With SCAN, we obtain for SnSiS4 in C2 (remark: doubtful: it includes the strain energy of another functional's geometry) a ΔEf of -0.47 eV per atom.